Calculated properties

When GaScO$_3$ (space group Cmcm, no. 63) is calculated with SevenNet-0 (machine-learned potential), the bulk elastic modulus is 195 GPa.
Measurements on Si (Fd-3m) find a bulk modulus of 100 GPa (single crystal, 298 K, from single-crystal elastic constants). When diamond cubic Si is calculated with r2SCAN, the bulk elastic modulus is 98 GPa.
We ran PBEsol on SrRh$_4$P$_3$ (space group P4/mmm, no. 123) and found that its bulk elastic modulus is 125 GPa.
When RbKP$_6$ (space group P4/nbm, no. 125) is calculated with PET-MAD-S 1.6 (machine-learned potential), the bulk elastic modulus is 9 GPa.
We ran PET-OMat-S (machine-learned potential) on SrAuP (space group P-6m2, no. 187) and found that its bulk elastic modulus is 65 GPa.
When Mg$_2$TaPt$_4$Si$_3$ (space group P-4m2, no. 115) is calculated with PET-OMat-S (machine-learned potential), the bulk elastic modulus is 145 GPa.
We ran SevenNet-l3i5 (machine-learned potential) on Ti$_2$NbMoCo$_4$Al$_4$ (space group Cm, no. 8) and found that its bulk elastic modulus is 155 GPa.
We ran PBEsol on Sr$_2$NaO$_2$I (space group R-3m, no. 166) and found that its bulk elastic modulus is 45 GPa.
We ran r2SCAN on Rb2Sb2TeSe3 (space group P1) and found that its bulk elastic modulus is 12 GPa.
We ran LDA on Sc$_4$CoCu$_3$ (space group P4/mmm, no. 123) and found that its bulk elastic modulus is 115 GPa.
When Li2SnS2Se (space group Cmc21) is calculated with PBEsol, the bulk elastic modulus is 31 GPa.
We ran PBEsol on K$_2$AgAuS$_2$ (space group Ama2, no. 40) and found that its bulk elastic modulus is 38 GPa.